Computed values

Crystal, Symmetry, Case, Method, Remark, Result
AlBP2, "Pmn2_1, orthorhombic", -, DFT-HSE06, -, calculated band gap 1.19 eV
Ti2NbAl3, "Cmmm, orthorhombic", "neutral titanium vacancy, 36-atom cell, from the pure elements", DFT-PBEsol, -, defect formation enthalpy ΔHf 2.27 eV
Mg8SiSn3(111) slab, "Pm-3m, cubic", 3.8 Å film, PET-OMat-S (machine-learned potential), -, surface formation energy 0.50 J m⁻²
HfMn2P2(100) slab, "I4/mmm, tetragonal", 3.8 Å film, PBEsol+DMFT, -, largest persistent d-electron local moment in the paramagnet 3.299 Bohr magnetons; maximum instantaneous local moment of a d shell 3.506 Bohr magnetons
MnFe4Ni5, P4/m, -, r²SCAN+rVV10, -, electronic DOS in a window of about ±0.2 eV centered on the Fermi energy 0.605 states/eV per atom; spin polarization near EF -47.37 %; largest atomic spin magnetic moment 3.627 Bohr magnetons
Li3HTeO4, P21/m, "neutral Te vacancy, 36-atom cell", mBEEF, -, net magnetic moment of the simulation cell (spin only) 2 Bohr magnetons; largest atomic spin magnetic moment 0.766 Bohr magnetons
ScTi3Ni8, R3m, -, DFT-HSE06, -, electronic DOS in a window of about ±0.4 eV centered on the Fermi energy 0.627 states/eV per atom
Ca2BiSbO6, "R3, rhombohedral", "neutral bismuth self-interstitial, 40-atom cell, from the pure elements", LAK, doubtful: it includes the strain energy of another functional's geometry, defect formation enthalpy ΔHf 6.27 eV
Sc3Zr2Co2, C2/m, "(001) surface, 22.3 Å film", DFT (LDA), -, calculated band gap 0.00 eV
TiNb, "P4/mmm, tetragonal", -, r²SCAN+SOC, -, cell volume per atom 17.5 Å^3/atom
Sr2Bi2O2S3, "C2/m, monoclinic", -, DFT-r2SCAN, -, me* 0.42 mₑ
Sc5BiSe4, Immm, "(001) surface, 9.7 Å film", HSEsol, -, WF 3.21 eV
Hf4InTe8, "R-3m, rhombohedral", "neutral indium vacancy, 52-atom cell, from the pure elements", DFT-r2SCAN, -, defect formation enthalpy ΔHf -0.29 eV
Sr3NBi, P63/mmc, "(11-20) surface, 10.9 Å film", r²SCAN+SOC, doubtful: it includes the strain energy of another functional's geometry, surface formation energy 0.70 J m⁻²
Cd4AsSe2I, "I-4, tetragonal", -, DFT-r2SCAN, -, directional harmonic mean hole mass ⟨1/mh*⟩⁻¹ 0.229 mₑ
SrCrMn2F8(100) slab, "Cmmm, orthorhombic", 10.5 Å film, r²SCAN+rVV10, not the ground state, ionization energy 3.98 eV
Hf9Re4O3, "P6_3/mmc, hexagonal", "neutral nitrogen interstitial defect, 32-atom cell", DFT-PBEsol, doubtful: a label or description may not fit the structure that was computed, electronic DOS in a window of about ±0.4 eV centered on the Fermi energy 0.598 states/eV per atom
Ti3V3Pt2, "R32, rhombohedral", -, r²SCAN+rVV10, -, formation energy from the elements -0.61 eV per atom
Ta3Nb4N7, "P3m1, trigonal", "bismuth substituting for niobium (site 2 of 4), 6.25% Bi", DFT-r2SCAN, -, "lattice constant a 2.956 Å; c-axis lattice parameter 20.30 Å; ⟨dNN⟩ (dopant site, 6-fold coordination) 2.418 Å; volume change per atom 1.423 %"
Ni8SnAs2, P-1, "(001) surface, 18.0 Å film", HSE12s, -, WF 4.95 eV
In4GaP2As3, "P1, triclinic", "neutral phosphorus vacancy (next to 1 Ga and 3 In), 30-atom cell", DFT (LDA), doubtful, net magnetic moment of the simulation cell (spin only) 0.001 Bohr magnetons; largest atomic spin magnetic moment 0.000 Bohr magnetons
Ba6RhSb2, P31m, -, DFT-PBEsol, -, lattice constant a 8.908 Å; c-axis lattice parameter 4.816 Å
Rh5Pt3(110) slab, "P4/mmm, tetragonal", 7.7 Å film, DFT-PBEsol, -, WF 5.43 eV
Mg4PdBi, -, "(001) film, about 10 Å thick (on the ordered crystal's own axes), with Cd for the outermost Mg", DFT-PBEsol, -, calculated band gap 0.00 eV